bare Al(111), ordered monolayer of the phosphonic acid C11H25O3P (R-PO(OH)2 → RPO3H* + ½ H2, R = undecyl), 3.63 molecules per nm², 1 per cell by optB88-vdW on rev-vdW-DF2 geometries (remark: not checked against measurements; noisy by about 0.05 eV) → Φ_bare 4.23 eV
Ir(111) (clean surface), ordered monolayer of the amine C4H11N (R-NH2 → RNH2*, R = butyl), 4.49 molecules per nm², 2 per cell by BEEF-vdW on rev-vdW-DF2 geometries (remark: not checked against measurements) → Φ_bare 5.72 eV
bare Ti(0001), ordered monolayer of the amine C4H11N (R-NH2 → RNH2*, R = butyl), 3.85 molecules per nm², 2 per cell by r²SCAN+rVV10 on rev-vdW-DF2 geometries (remark: not checked against measurements; r2SCAN+rVV10's magnetism here may be an artefact) → Φ_bare 4.62 eV
Rh(111) (clean surface), ordered monolayer of the amine C6H7N (R-NH2 → RNH2*, R = phenyl), 4.6 molecules per nm², 2 per cell by optB88-vdW on rev-vdW-DF2 geometries (remark: not checked against measurements; noisy by about 0.05 eV) → Φ_bare 5.47 eV